{"compound": "unsupported (011) nanosheet comprising 8 cationic layers of orthorhombic Pca21-HfO2", "system": "polar direction c, 3 O → 2 N exchanges at a density of 1 per 37 Å² on each side", "method": "LDA on r2SCAN+rVV10 geometries", "remark": "not checked against measurements; includes the effect of the field from its faces' net charge", "excess energy per surface area (mean of both faces, relative to the crystal and free NH3 and H2O at 0 K) [J/m²]": 3.842, "energy relative to the bulk monoclinic (P21/c) phase and free NH3 and H2O at 0 K [meV per cation]": 1161.8}
{"compound": "isolated slab with 8 metal-atom layers built from bulk P42/nmc ZrO2 in the (100) orientation", "system": "-1.5% biaxially strained bare slab, indexed to a 3.6 × 3.6 × 5.2 Å cell", "method": "HSE06 on r2SCAN+rVV10 geometries", "remark": "not checked against measurements; the film left that phase as it relaxed, and what it became depends on the search", "excess energy per surface area (mean of both faces, relative to the equally strained crystal) [J/m²]": 1.181, "energy relative to the bulk monoclinic (P21/c) phase without strain [meV per cation]": 440.9, "magnitude of the difference between its faces' vacuum levels [eV]": 0.00}